Simulation summary

Calculations on the (101) surface of Zr2Sn (I4/mcm) (6.6 Å film) with hybrid DFT (HSE06) yield a density of states within about 0.2 eV of the Fermi level of 0.767 states/eV per atom.

Calculations on a (100) slab of NaAg4Cl5 (sodium silver chloride) (I4/mmm, No. 139) (thickness t = 7.7 Å) with mTASK yield an ionization energy of 5.5 eV.

With r2SCAN+SOC, we obtain for zinc selenide (P42/mnm, No. 136) a calculated widest gap near the Fermi level of 1.887 eV and a calculated gap between filled and empty levels of 1.887 eV. In the lab, ZnSe (sphalerite, F-43m) shows a band gap of 2.58 eV (at Γ).

Calculations on a neutral Pd vacancy (next to 2 Pd) in Sr3Pd3Si (P-1) (28-atom cell, from the pure elements) with DFT (r2SCAN) yield a defect formation energy of 1.4 eV.

Calculations on a (11-20) slab of BaIrAlO6 (barium iridium aluminum oxide) (P312, No. 149) (thickness t = 7.6 Å) with DFT (r2SCAN) yield a mean distance to the nearest neighbour of 1.884 Å, a distance between the film's outermost nuclei of 8.011 Å and a shortest distance between two atoms of 1.687 Å.

Calculations on a neutral Mo vacancy in Nb2MoRu9 (P4/mmm) (48-atom cell) with r2SCAN+D3(BJ) yield a density of states within about 0.4 eV of the Fermi level of 1.052 states/eV per atom.

Calculations on the (110) surface of Pb3SeTe2 (P4/nmm) (9.6 Å film) with SCAN+rVV10 yield an ionization energy of 4.6 eV.

With DFT (r2SCAN), we obtain for intermetallic V4Mn7NiGa4 (P-43m, No. 215) (remark: doubtful) an energy of formation of -0.3 eV/atom.

With r2SCAN+SOC, we obtain for a C-for-B substitution (C_{B}) in MgRh2PtB (magnesium rhodium platinum boride) (P4/mmm, No. 123) (1 out of 8) (remark: doubtful: it includes the strain energy of another functional's geometry) a substitution energy of 1.0 eV.

With DFT (r2SCAN), we obtain for an As-for-P substitution (As_{P}) in Ni5InP (nickel indium phosphide) (P4/mmm, No. 123) (1 out of 4) a lattice constant a of 3.672 Å, a lattice constant c of 6.386 Å, a mean distance from the doped site to its 8 nearest neighbours of 2.301 Å and a change in volume per atom of 1.386 %.

Calculations on a neutral native Sn interstitial (Sn_{i}) in cubic inverse perovskite SnBa3N (40-atom supercell, referenced to the pure elements) with DFT-PBEsol yield a defect formation energy of -0.6 eV.

Calculations on Ti4NbGe3 (titanium niobium germanide) (I4/mcm, No. 140) with hybrid DFT (HSE06) yield a density of states within about 0.4 eV of the Fermi level of 0.540 states/eV per atom.

Calculations on the (010) surface of MnP-type IrSi (Pnma) (8.1 Å film) with r2SCAN+SOC yield a density of states within about 0.2 eV of the Fermi level of 0.448 states/eV per atom.

Calculations on an isolated sheet of TiHfSe2Te2 (Cm, No. 8) (1L) with DFT-PBEsol (remark: doubtful) yield a work function of 5.1 eV.

Calculations on a (100)-cut slab of intermetallic VZnGa2 (slab thickness of about 9 Å) with hybrid DFT (HSE06) yield a calculated band gap of 0.0 eV.

Calculations on a (11-20) slab of Ti3TaAl2C2 (titanium tantalum aluminum carbide) (P3m1, No. 156) (thickness t = 6.1 Å) with DFT-PBEsol yield a calculated band gap of 0.0 eV.